Calculated properties

Within DFT-LDA, ordered Ta0.5Nb0.5I3Br [C2, No. 5] (remark: doubtful: it includes the strain energy of another functional's geometry) is found to have a mixing energy relative to TaI3Br and NbI3Br in the C2/m structure of -1.675 meV atom⁻¹.